First-principles data

RPBE//r2SCAN+rVV10 gives the reaction CoCp2 → C10H9Co* + H* (by C-H scission; CoCp2 = bis(cyclopentadienyl)cobalt) on bare Cu(111) (0.88 nm² cell) (remark: not checked against measurements) a reaction energy (from the separated reactants to the adsorbed products, with the surface annealed) of 0.64 eV.
harmonic transition-state theory on rev-vdW-DF2 gives the reaction MoO2Cl2* + Si* → MoO2Cl* + SiCl* on Si-terminated hexagonal MoSi2(10-11) (remark: this method missed its lab check on barriers) a log10 of the forward rate constant in s⁻¹ (200 °C, per site at unit coverages) of 2.8, a log10 of the forward rate constant in s⁻¹ (300 °C, per site at unit coverages) of 4.6, a log10 of the forward rate constant in s⁻¹ (400 °C, per site at unit coverages) of 5.8 and a log10 of the backward rate constant in s⁻¹ (300 °C, per site at unit coverages) of 1.5.
r2SCAN+rVV10 gives an F atom (bonded to C) of intact adsorbed CF on Ir(111) slab with a p(2×2) array of O adatoms in threefold fcc positions (¼ monolayer) (adsorbate coverage of 0.98 per nm²) (remark: at best metastable, as a reacted form is lower; a bond of the surface opens) a bond length F-C of 1.32 Å and a height above the adsorbate-free surface's top heavy atom of 1.8 Å.
DFT (PBEsol) gives the Σ15 (5-12)[11-2] symmetric tilt grain boundary in bcc Mo (remark: the same calculation in r2SCAN missed its lab check) a grain boundary energy of 2.108 J/m².
LAK on r2SCAN geometries gives an In atom (bonded to 5 O; 2.74 Å from the defect) at an O vacancy holding two H (charge +2; as one H on metal and a hydroxyl; the missing O was bonded to 2 In and 2 Zn; nearest metals In at 2.0 Å, Zn at 2.1 Å, In at 2.7 Å, Zn at 3.3 Å and Zn at 3.4 Å) in amorphous In-Zn-O with In:Zn = 2:1 (remark: such values missed their lab check, which had only other elements; a learned potential made the glass) a quadrupole coupling C_Q of ¹¹⁵In of 314 MHz.
HSE06 (relaxed in HSE06) predicts that F on O's site in amorphous In-Ga-Zn oxide (In:Ga:Zn = 1:4:1) (at an O site originally bonded to Ga at 1.90 Å, Ga at 1.90 Å, Ga at 1.92 Å) (remark: a learned potential made the glass; not checked against measurements; one site in one model; may include the glass's own relaxation; includes a lasting rearrangement of the glass) has a transition level below conduction band (+1/-1) of -0.14 eV.
r2SCAN meta-GGA predicts that substitutional F on the O site in amorphous In-Ga-O (In:Ga = 3:1) (on a threefold O site with In neighbors at 2.06, 2.07 and 2.10 Å in the pristine host, Fermi energy at the conduction band edge, with respect to ½F$_2$ and ½O$_2$) (remark: a learned potential made the glass; not checked against measurements; one site in one model) has a formation energy (charge +1) of -1.72 eV.
r2SCAN meta-GGA gives an In atom (neighbours O at 2.07, 2.09, 2.14, 2.19 and 2.24 Å; nearest metal In at 3.04 Å) in amorphous In-Ga-Zn-O (In:Ga:Zn = 1:1:2) (pristine, quenched model 3) (remark: not checked against measurements; a learned potential made the glass) an initial-state In 1s binding-energy shift (relative to its element's mean in the defect-free film) of 0.14 eV.